Computed values

DFT-r2SCAN run on Ba2GaSe(001) (No. 63), film 9.0 angstroms in thickness finished: specific surface energy = 0.60 J m⁻²
SOGGA run on Hf6MnAs2 (P31m), neutral Mn-on-Hf antisite (14-fold site), 27-atom cell, from the pure elements (remark: doubtful: it includes the strain energy of another functional's geometry) finished: defect formation enthalpy ΔHf = 0.99 eV
DFT-HSE06 run on A-type La2O3(10-11), film 11.8 angstroms in thickness finished: specific surface energy = 1.18 J m⁻²
DFT-PBEsol run on ZnSnPSb (Cc) finished: B0 = 58 GPa
rVV10 run on ZrNi2Ge3 (No. 139) finished: mean density of states in a window of roughly ±0.4 eV centred on EF = 0.414 states/eV per atom
N12 run on CaSn2S5 (Pmmn), sheet, 2 layers finished: ionization potential (IP) = 6.16 eV
mBEEF run on KSrRhH6(110) (No. 216), film 10.8 angstroms in thickness finished: CBM depth below vacuum = 1.84 eV
PET-OMAD-S (machine-learned potential) run on NaCd4As3 (R-3m), Hg substituting for Cd (3-fold site), 1 in 16 finished: energy of substitution = 0.25 eV
DFT-r2SCAN run on Mg2BeCdS4 (No. 160) finished: lattice parameter a = 3.891 angstrom, lattice constant c = 77.64 angstrom
r²SCAN+rVV10 run on Ba5Cr5O14 (No. 164), sulfur-on-oxygen substitution (2-fold site), 1-in-14 replacement (remark: not the ground state) finished: net spin magnetization integrated over the cell = 12 μB, largest local magnetic moment (spin contribution) = 2.445 μB
vdW-DF-cx run on CaNi2Cu4 (No. 139) (remark: doubtful: it includes the strain energy of another functional's geometry) finished: formation energy per atom = -0.04 eV atom⁻¹
r²SCAN+rVV10+SOC run on Ba3Sr3Ca (No. 176), sodium-on-calcium substitution, 25% Na-doped finished: mean density of states in a window of roughly ±0.4 eV centred on EF = 1.439 states/eV per atom
DFT (LDA) run on HfTe2 (No. 186) (remark: doubtful) finished: mean density of states in a window of roughly ±0.4 eV centred on EF = 0.242 states/eV per atom
r²SCAN+SOC run on Ba2ZnAl (R3m), (11-20) surface, 6.7 Å film finished: mean density of states in a window of roughly ±0.2 eV centred on EF = 1.050 states/eV per atom
DFT (LDA) run on KNaZnSe2 (No. 15) finished: calculated band gap = 1.70 eV
DFT-r2SCAN run on Ca5Pd4Ag(110) (No. 123), film 7.4 angstroms in thickness finished: work function Φ = 3.19 eV
DFT-r2SCAN run on minium (Pb3O4), boron-on-oxygen substitution (site 1 of 2), 1-in-16 replacement finished: lattice parameter a = 8.926 angstrom, lattice constant c = 6.697 angstrom, ⟨dNN⟩ (dopant site, 3-fold coordination) = 2.423 angstrom, volume change per atom = 1.508 %
DFT-r2SCAN run on Zr2GaN(11-20) (No. 160), film 9.7 angstroms in thickness finished: specific surface energy = 1.81 J m⁻²
LDA+SOC run on CoPd3Zr2Si4 (No. 21) finished: mean density of states in a window of roughly ±0.4 eV centred on EF = 0.571 states/eV per atom, largest local magnetic moment (spin contribution) = 0.607 μB, magnitude of the largest atomic orbital magnetic moment = 0.042 μB
DFT-PBEsol run on HfTiPdCu (No. 99) (remark: doubtful) finished: average band velocity magnitude at EF = 3.766 10⁵ m/s
DFT-r2SCAN run on ScAgZn2 (No. 225), neutral missing scandium atom, supercell of 32 atoms finished: average outward movement of the atoms coordinating the defect site = -0.299 angstrom, maximum host-atom displacement = 0.299 angstrom
DFT-r2SCAN run on InSb5Te9 (No. 156), neutral missing tellurium atom (site 4 of 9), pure-element reservoirs, 45-atom supercell (remark: doubtful: it includes the strain energy of another functional's geometry) finished: defect formation enthalpy ΔHf = 1.42 eV
r²SCAN+rVV10 run on Ca2SiO4(001) (No. 15), film 8.9 angstroms in thickness (remark: doubtful: it includes the strain energy of another functional's geometry) finished: specific surface energy = 0.93 J m⁻²
DFT-PBEsol run on SrZn2InGa (I4mm) finished: minimum optical phonon frequency ω_min at the Γ point (imaginary modes negative) = 41.58 cm^-1